[rev-vdW-DF2//r2SCAN+rVV10] chlorinated monoclinic HfO2(-111), with 9.2 Cl per nm², reaction HfBr4* → Hf vacancy + HfBr4(g) at a top Hf atom (originally bonded to 4 O and 3 Cl), 1.31 nm² cell (remark: not checked against measurements; includes the strain of a crowded layer; may include a rearrangement of the surface): desorption energy of the etch product = 1.19 eV
[HSE06-D3(BJ)//r2SCAN+rVV10] non-crystalline AlF₃, reaction Al(C2H5)3* → Al vacancy + Al(C2H5)3(g) at a top Al atom (originally bonded to 5 F), surface unit cell of 1.39 nm² (remark: not checked against measurements; a state may be metastable; one site of one small amorphous model): desorption energy of the etch product = 2.06 eV
[ωB97M-V//r2SCAN+rVV10] InF₃ surface with (01-12) orientation, reaction In(Me2amd)3* → In vacancy + In(Me2amd)3(g) (Me2amd = N,N'-dimethylacetamidinate) at a top In atom (originally bonded to 6 F), surface unit cell of 1.17 nm² (remark: not checked against measurements; a state may be metastable; crowded by its periodic images): desorption energy of the etch product = 3.91 eV
[HSE06-D3(BJ)//r2SCAN+rVV10] β-ZrF₄(100) with one extra ZrF₄ unit, reaction ZrCl3* + F* → ZrFCl3(g) at the added Zr atom (originally bonded to 6 F), surface unit cell of 1.54 nm² (remark: not checked against measurements): desorption energy of the etch product = 1.53 eV
[rev-vdW-DF2//r2SCAN+rVV10] fluorinated β-Ga2O3(010), with 11.6 F per nm², reaction Ga(PMe3)* + 3 F* → Ga vacancy + GaF3(PMe3)(g) at a top Ga atom (originally bonded to 3 F and 2 O), 1.37 nm² cell (remark: not checked against measurements; the surface is metastable, as it has a lower form): desorption energy of the etch product = 4.60 eV
[r2SCAN+rVV10] NiCl₂(10-14) with an extra NiCl₂ formula unit, reaction Ni(PMe3)* + 2 Cl* → NiCl2(PMe3)(g) at the added Ni atom (originally bonded to 4 Cl), surface unit cell of 1.44 nm² (remark: not checked against measurements; a structure isn't fully relaxed; another spin state is close in energy): desorption energy of the etch product = 2.08 eV
[HSE06-D3(BJ)//r2SCAN+rVV10] AgCl surface with (100) orientation, reaction Ag(PMe3)2* + Cl* → Ag vacancy + AgCl(PMe3)2(g) at a top Ag atom (originally bonded to 4 Cl), surface unit cell of 1.81 nm² (remark: not checked against measurements; a state is an ion pair, not a neutral adsorbed molecule; a state may be metastable; the whole slab distorted, so it may not be the real surface): desorption energy of the etch product = 2.56 eV
[rev-vdW-DF2//r2SCAN+rVV10] fluorinated w-ZnO(10-10) (11.9 F/nm²), reaction ZnCl2* → Zn vacancy + ZnCl2(g) at a top Zn atom (originally bonded to 4 F and 1 O), surface unit cell of 1.34 nm² (remark: not checked against measurements; a state may be metastable; the surface is metastable, as it has a lower form): desorption energy of the etch product = 1.98 eV
[RPBE//r2SCAN+rVV10] non-crystalline HfF₄, reaction HfI4* → Hf vacancy + HfI4(g) at a top Hf atom (originally bonded to 6 F), surface unit cell of 1.39 nm² (remark: not checked against measurements; a state may be metastable; one site of one small amorphous model): desorption energy of the etch product = -1.09 eV
[rev-vdW-DF2//r2SCAN+rVV10] MgF₂ surface with (110) orientation, reaction Mg(CH3)* + F* → Mg vacancy + MgF(CH3)(g) at a top Mg atom (originally bonded to 5 F), surface unit cell of 1.58 nm² (remark: not checked against measurements; a state may be metastable): desorption energy of the etch product = 3.91 eV
[rev-vdW-DF2//r2SCAN+rVV10] LaF₃ surface with (0001) orientation, reaction LaBr2* + F* → La vacancy + LaFBr2(g) at a top La atom (originally bonded to 9 F), surface unit cell of 1.33 nm² (remark: not checked against measurements): desorption energy of the etch product = 5.69 eV
[rev-vdW-DF2//r2SCAN+rVV10] α-Al₂O₃(0001) slab with a fluorinated surface holding 10.2 F per nm², reaction Al(HCOO)3* → Al vacancy + Al(HCOO)3(g) at a top Al atom (originally bonded to 3 F and 3 O), reconstructed surface, 1.37 nm² cell (remark: not checked against measurements; the starting site has a lower form; the surface has many rebuilt forms, and lower ones may exist): desorption energy of the etch product = 4.88 eV